RPBE predicts that diffusion of the pair of substitutional Co and a vacancy on Al sites along the Σ3 (111)[1-10] symmetric tilt grain boundary in CsCl-type IrAl (remark: not checked against measurements; the defect probably lies lower away from the boundary; its electronic state is unsure) has a defect segregation energy with respect to bulk IrAl (negative = bound) of 1.93 eV.